First-principles data

formula, system, method, remark, result
amorphous oxide with a metal composition of In:Ga:Zn = 2:1:1, "Zn atom (bonded to 5 O; 3.24 Å from the defect) at interstitial H (charge -1; as H on metal; nearest metals Ga at 1.8 Å, In at 2.1 Å, Zn at 2.6 Å, Zn at 2.7 Å and In at 3.0 Å)", HSE06 on r²SCAN geometries, such values missed their lab check; a learned potential made the glass; usually not the lowest form at this charge, ⁶⁷Zn C_Q 12.2 MHz
amorphous InGaZnO4 (cooled at 3 K/ps), "Zn atom (bonded to 3 O; to 4 O without the defect; 2.89 Å from the defect) at interstitial H (charge -1; as a hydroxyl; nearest metals Zn at 2.3 Å, Zn at 2.6 Å, Zn at 2.6 Å, In at 2.7 Å and Zn at 2.9 Å)", HSE06 on r²SCAN geometries, "such values missed their lab check; a learned potential made the glass; metals trap two of the electrons, and in HSE06 such forms are almost never as stable as charge +1; includes a lasting rearrangement of the glass", ⁶⁷Zn C_Q 7.8 MHz
"indium zinc oxide (amorphous, 1 In per 3 Zn)", "Zn atom (bonded to 4 O at 1.92 to 2.13 Å), defect-free, quenched sample 1", LAK on r²SCAN geometries, "such values missed their lab check; a learned potential made the glass; the sign means little, as η is near 1", ⁶⁷Zn C_Q 34.7 MHz
"gallium zinc oxide (amorphous, 1 Ga per 2 Zn)", "Zn atom (bonded to 4 O; 3.90 Å from the defect) at an O vacancy (charge 0; the missing O was bonded to 1 Ga and 2 Zn; nearest metals Zn at 1.4 Å, Ga at 1.5 Å, Zn at 2.2 Å, Ga at 3.2 Å and Ga at 3.5 Å)", HSE06 on r²SCAN geometries, such values missed their lab check; a learned potential made the glass, ⁶⁷Zn C_Q 30.8 MHz
amorphous In-Ga-Zn oxide (In:Ga:Zn = 1:3:6), "Zn atom (bonded to 4 O at 1.91 to 2.05 Å) (the lower in coupling of 2 such), defect-free, quenched sample 4", HSE06 on r²SCAN geometries, such values missed their lab check; a learned potential made the glass, ⁶⁷Zn C_Q 13.2 MHz
amorphous oxide with a metal composition of In:Ga:Zn = 5:1:6, "Zn atom (bonded to 4 O; 3.96 Å from the defect) at an O vacancy (charge 0; the missing O was bonded to 1 In, 1 Ga and 1 Zn; nearest metals Ga at 1.5 Å, Zn at 1.7 Å, In at 2.4 Å, Zn at 3.2 Å and In at 3.7 Å)", LAK on r²SCAN geometries, such values missed their lab check; a learned potential made the glass, ⁶⁷Zn C_Q -19.4 MHz
"indium zinc oxide (amorphous, 1 In per 2 Zn)", "Zn atom (bonded to 5 O; to 4 O without the defect; 2.53 Å from the defect) at interstitial H (charge -1; as a hydroxyl; nearest metals Zn at 2.5 Å, Zn at 2.5 Å, Zn at 2.6 Å, Zn at 2.6 Å and In at 2.7 Å)", r2SCAN, "such values missed their lab check; a learned potential made the glass; it may ionize in a larger cell; metals trap two of the electrons, and in HSE06 such forms are almost never as stable as charge +1", ⁶⁷Zn C_Q -12.4 MHz; electric field gradient asymmetry parameter 0.45
amorphous oxide with a metal composition of In:Ga:Zn = 2:1:2, "Zn atom (bonded to 4 O at 1.90 to 2.10 Å), defect-free, quenched sample 3", LAK on r²SCAN geometries, such values missed their lab check; a learned potential made the glass, ⁶⁷Zn C_Q -24.0 MHz
amorphous In-Zn oxide (In:Zn = 2:1), "Zn atom (bonded to 4 O; 3.12 Å from the defect) at an O vacancy holding two H (charge 0; as two H on metals; the missing O was bonded to 2 In and 2 Zn; nearest metals In at 2.1 Å, Zn at 2.2 Å, Zn at 2.3 Å, In at 2.3 Å and Zn at 3.3 Å)", HSE06 on r²SCAN geometries, such values missed their lab check; a learned potential made the glass, ⁶⁷Zn C_Q -22.7 MHz
amorphous oxide with a metal composition of In:Ga:Zn = 1:1:4, "Zn atom (bonded to 4 O; 3.31 Å from the defect) at an O vacancy holding one H (charge -1; as H on metal; the missing O was bonded to 1 Ga and 2 Zn; nearest metals Zn at 1.6 Å, Zn at 1.7 Å, Zn at 2.1 Å, Zn at 2.2 Å and Zn at 3.3 Å)", HSE06 on r²SCAN geometries, "such values missed their lab check; a learned potential made the glass; it may ionize in a larger cell; metals trap two of the electrons, and in HSE06 such forms are almost never as stable as charge +1; includes a lasting rearrangement of the glass", ⁶⁷Zn C_Q 21.2 MHz
amorphous In-Ga-Zn oxide (In:Ga:Zn = 4:2:3), "Zn atom (bonded to 4 O; 3.57 Å from the defect) at interstitial H (charge -1; as H on metal; nearest metals In at 1.7 Å, In at 2.4 Å, In at 3.1 Å, Zn at 3.3 Å and Zn at 3.6 Å)", r2SCAN, such values missed their lab check; a learned potential made the glass; usually not the lowest form at this charge, ⁶⁷Zn C_Q -19.5 MHz; electric field gradient asymmetry parameter 0.69
"indium zinc oxide (amorphous, 1 In per 5 Zn)", "Zn atom (bonded to 5 O; 3.91 Å from the defect) at an O vacancy (charge 0; the missing O was bonded to 4 Zn; nearest metals Zn at 1.5 Å, Zn at 1.8 Å, Zn at 2.0 Å, Zn at 2.4 Å and Zn at 3.2 Å)", r2SCAN, such values missed their lab check; a learned potential made the glass, ⁶⁷Zn C_Q 14.9 MHz; electric field gradient asymmetry parameter 0.81